Simulation summary

At the r2SCAN level, Mn12CP23 (P1) shows a formation energy of -0.33 eV per atom.
According to r2SCAN, Ba₂Ti₅O₉ (No. 123) has a volume of 12.3 Å³ per atom.